With rev-vdW-DF2, we obtain for adsorbed O3 on Ir(111) (remark: some starts fell apart, so it may be short-lived) a shortest bond from adsorbate O to surface Ir of 1.96 Å and a longest O-O bond length within the adsorbate of 1.44 Å.